First-principles data

| Crystal | System | Functional | Remark | Shortest Ti-Ti bond length in the cluster [Å] | Shortest adsorbate–N(surface) distance [Å] | sum of the Bader charges of the cluster atoms [e] | ms of the cluster (Hirshfeld, net) [Bohr magnetons] | E_adh (vs. isolated cluster at its as-adsorbed geometry, positive if bound) [eV] |
|---|---|---|---|---|---|---|---|---|
| Ti_4/β-Si3N4(10-10) with surface NH2 and NH densities of 4.5 and 4.5 nm⁻², respectively | most favorable lying-down configuration | r²SCAN+rVV10 | may include a change of the surface itself; the flat form isn't level | 2.44 | 2.17 | 1.65 | 1.7 | 4.78 |